First-principles data

At the PBEsol level, Ag2InGaO4 in #187 shows an electron effective mass of 0.31 mₑ.
According to r2SCAN, orthorhombic Cu2GeSe3 in Imm2 (+1% biaxial strain in the (010) plane, other dimensions held) has a minimum optical phonon frequency ω_min at the Γ point (imaginary modes negative) of 54.95 cm^-1.